DFT results

Q: What does LAK on r2SCAN geometries give for a Ga atom (bonded to 4 O; 2.90 Å from the defect) at an O vacancy (charge +2; the missing O was bonded to 1 Ga and 2 Zn; nearest metals Zn at 2.6 Å, Zn at 2.8 Å, Zn at 2.9 Å, Ga at 2.9 Å and Ga at 3.5 Å) in amorphous form of InGaZnO4 (remark: such values missed their lab check; a learned potential made the glass)?
A: The gallium-71 quadrupolar coupling C_Q is -33.6 MHz.